According to r2SCAN meta-GGA, BaCa2MgIn4 (space group R-3m, rhombohedral) has an interband part of Im ε(ω) at a photon energy of 0.5 eV of 32, an interband part of Im ε(ω) at a photon energy of 0.75 eV of 66, an interband part of Im ε(ω) at a photon energy of 1 eV of 56, an interband part of Im ε(ω) at a photon energy of 1.25 eV of 45, an interband part of Im ε(ω) at a photon energy of 1.5 eV of 32 and an interband part of Im ε(ω) at a photon energy of 2 eV of 17.